Ag2Se4SiZn (I-4, No. 82); r2SCAN+rVV10; crystal elongation from the Wulff construction: 1.14; flatness of the Wulff polyhedron: 1; relative area of the most exposed facet family in the Wulff construction: 67 %; area-weighted mean surface energy from the Wulff construction: 0.49 J m-2; nanoparticle formation energy (size 5 nm): -0.351 eV/atom; particle sphericity from the Wulff construction: 0.92
Pt3Ge2 (Pnma); r2SCAN; crystal elongation from the Wulff construction: 1.15; flatness of the Wulff polyhedron: 1.27; relative area of the most exposed facet family in the Wulff construction: 22.9 %; area-weighted mean surface energy from the Wulff construction: 1.21 J m-2; nanoparticle formation energy (size 5 nm): -0.283 eV/atom; particle sphericity from the Wulff construction: 0.93
AlBiGe2 (I-42d, No. 122); r2SCAN+rVV10; crystal elongation from the Wulff construction: 1; flatness of the Wulff polyhedron: 1.02; relative area of the most exposed facet family in the Wulff construction: 39 %; area-weighted mean surface energy from the Wulff construction: 0.758 J m-2; nanoparticle formation energy (size 5 nm): 0.296 eV/atom; particle sphericity from the Wulff construction: 0.95
BNNb2 (Cmcm, No. 63); r2SCAN; crystal elongation from the Wulff construction: 1.02; flatness of the Wulff polyhedron: 1.31; relative area of the most exposed facet family in the Wulff construction: 52 %; area-weighted mean surface energy from the Wulff construction: 2.13 J m-2; nanoparticle formation energy (size 5 nm): -0.856 eV/atom; particle sphericity from the Wulff construction: 0.86
As3Ba6O2 (I4/mmm, No. 139); r2SCAN+rVV10; crystal elongation from the Wulff construction: 1; flatness of the Wulff polyhedron: 1.276; relative area of the most exposed facet family in the Wulff construction: 52 %; area-weighted mean surface energy from the Wulff construction: 0.51 J m-2; nanoparticle formation energy (size 5 nm): -1.713 eV/atom; particle sphericity from the Wulff construction: 0.88
N3OTi8 (C2/m, No. 12); r2SCAN+rVV10; crystal elongation from the Wulff construction: 1.12; flatness of the Wulff polyhedron: 1.02; area-weighted mean surface energy from the Wulff construction: 2.31 J m-2; nanoparticle formation energy (size 5 nm): -1.390 eV/atom; particle sphericity from the Wulff construction: 0.89
Ti2C (Fd-3m); r2SCAN; crystal elongation from the Wulff construction: 1; flatness of the Wulff polyhedron: 1; relative area of the most exposed facet family in the Wulff construction: 69 %; area-weighted mean surface energy from the Wulff construction: 2.185 J m-2; nanoparticle formation energy (size 5 nm): -0.504 eV/atom; particle sphericity from the Wulff construction: 0.90
PbSi7 (P-43m, No. 215); r2SCAN+rVV10; crystal elongation from the Wulff construction: 1; flatness of the Wulff polyhedron: 1; relative area of the most exposed facet family in the Wulff construction: 40 %; area-weighted mean surface energy from the Wulff construction: 1.25 J m-2; nanoparticle formation energy (size 5 nm): 0.384 eV/atom; particle sphericity from the Wulff construction: 0.98
CuOPTh (P4/nmm, No. 129); r2SCAN+rVV10; crystal elongation from the Wulff construction: 1; flatness of the Wulff polyhedron: 1.13; area-weighted mean surface energy from the Wulff construction: 1.48 J m-2; nanoparticle formation energy (size 5 nm): -2.026 eV/atom; particle sphericity from the Wulff construction: 0.91
Ba11Bi9O30 (P-1, No. 2); r2SCAN; crystal elongation from the Wulff construction: 1.07; flatness of the Wulff polyhedron: 1.034; relative area of the most exposed facet family in the Wulff construction: 17 %; area-weighted mean surface energy from the Wulff construction: 0.70 J m-2; nanoparticle formation energy (size 5 nm): -1.945 eV/atom; particle sphericity from the Wulff construction: 0.94
Ti4N (Cmmm); r2SCAN; crystal elongation from the Wulff construction: 1.06; flatness of the Wulff polyhedron: 1.004; relative area of the most exposed facet family in the Wulff construction: 27 %; area-weighted mean surface energy from the Wulff construction: 2.23 J m-2; nanoparticle formation energy (size 5 nm): -0.586 eV/atom; particle sphericity from the Wulff construction: 0.95
Sr4CaO5 (I4/m); r2SCAN; crystal elongation from the Wulff construction: 1; flatness of the Wulff polyhedron: 1.013; relative area of the most exposed facet family in the Wulff construction: 66 %; area-weighted mean surface energy from the Wulff construction: 0.63 J m-2; nanoparticle formation energy (size 5 nm): -2.917 eV/atom; particle sphericity from the Wulff construction: 0.81
InSnO2 (R-3m); r2SCAN (remark: with most of the surface rearranged); crystal elongation from the Wulff construction: 1.01; flatness of the Wulff polyhedron: 1; relative area of the most exposed facet family in the Wulff construction: 87 %; area-weighted mean surface energy from the Wulff construction: 0.508 J m-2; nanoparticle formation energy (size 5 nm): -1.330 eV/atom; particle sphericity from the Wulff construction: 0.85
Sc4Ga2N (I4/mmm); r2SCAN+rVV10 (remark: with most of the surface rearranged); crystal elongation from the Wulff construction: 1; flatness of the Wulff polyhedron: 1.52; relative area of the most exposed facet family in the Wulff construction: 35 %; area-weighted mean surface energy from the Wulff construction: 1.40 J m-2; nanoparticle formation energy (size 5 nm): -0.815 eV/atom; particle sphericity from the Wulff construction: 0.91
Ni5Pt7 (C2/m, No. 12); r2SCAN; crystal elongation from the Wulff construction: 1.02; flatness of the Wulff polyhedron: 1; relative area of the most exposed facet family in the Wulff construction: 40 %; area-weighted mean surface energy from the Wulff construction: 1.809 J m-2; nanoparticle formation energy (size 5 nm): 0.119 eV/atom; particle sphericity from the Wulff construction: 0.92
Co5MgY12 (Immm, No. 71); r2SCAN; crystal elongation from the Wulff construction: 1.01; flatness of the Wulff polyhedron: 1.1; relative area of the most exposed facet family in the Wulff construction: 18 %; area-weighted mean surface energy from the Wulff construction: 1.11 J m-2; nanoparticle formation energy (size 5 nm): 0.145 eV/atom; particle sphericity from the Wulff construction: 0.97
O2Zr5 (C2/c, No. 15); r2SCAN; crystal elongation from the Wulff construction: 1.06; flatness of the Wulff polyhedron: 1.03; relative area of the most exposed facet family in the Wulff construction: 22.8 %; area-weighted mean surface energy from the Wulff construction: 1.82 J m-2; nanoparticle formation energy (size 5 nm): -1.468 eV/atom; particle sphericity from the Wulff construction: 0.95
HgCd4O5 (I4/m); r2SCAN; crystal elongation from the Wulff construction: 1.05; flatness of the Wulff polyhedron: 1; area-weighted mean surface energy from the Wulff construction: 0.64 J m-2; nanoparticle formation energy (size 5 nm): -0.972 eV/atom; particle sphericity from the Wulff construction: 0.81
zircon-type AsO4Y (I4_1/amd, No. 141); r2SCAN; crystal elongation from the Wulff construction: 1.72; flatness of the Wulff polyhedron: 1; relative area of the most exposed facet family in the Wulff construction: 63 %; area-weighted mean surface energy from the Wulff construction: 0.87 J m-2; nanoparticle formation energy (size 5 nm): -2.521 eV/atom; particle sphericity from the Wulff construction: 0.84
AsMnNi6 (P4/mmm, No. 123); r2SCAN; crystal elongation from the Wulff construction: 1.08; flatness of the Wulff polyhedron: 1; relative area of the most exposed facet family in the Wulff construction: 51 %; area-weighted mean surface energy from the Wulff construction: 1.854 J m-2; nanoparticle formation energy (size 5 nm): 0.001 eV/atom; particle sphericity from the Wulff construction: 0.94
IrO7Sc3 (C222_1, No. 20); r2SCAN; crystal elongation from the Wulff construction: 1.12; flatness of the Wulff polyhedron: 1.11; relative area of the most exposed facet family in the Wulff construction: 55 %; area-weighted mean surface energy from the Wulff construction: 1.09 J m-2; nanoparticle formation energy (size 5 nm): -2.721 eV/atom; particle sphericity from the Wulff construction: 0.857
Cu5K2Te5 (Cmcm, No. 63); r2SCAN+rVV10; crystal elongation from the Wulff construction: 1.15; flatness of the Wulff polyhedron: 1.26; relative area of the most exposed facet family in the Wulff construction: 33 %; area-weighted mean surface energy from the Wulff construction: 0.39 J m-2; nanoparticle formation energy (size 5 nm): -0.342 eV/atom; particle sphericity from the Wulff construction: 0.90
B27 SiTi; r2SCAN; crystal elongation from the Wulff construction: 1.2; flatness of the Wulff polyhedron: 1.01; relative area of the most exposed facet family in the Wulff construction: 37 %; area-weighted mean surface energy from the Wulff construction: 1.821 J m-2; nanoparticle formation energy (size 5 nm): -0.577 eV/atom; particle sphericity from the Wulff construction: 0.92
LiO2Yb (I4_1/amd, No. 141); r2SCAN; crystal elongation from the Wulff construction: 1; flatness of the Wulff polyhedron: 1.2; area-weighted mean surface energy from the Wulff construction: 0.90 J m-2; nanoparticle formation energy (size 5 nm): -2.820 eV/atom; particle sphericity from the Wulff construction: 0.89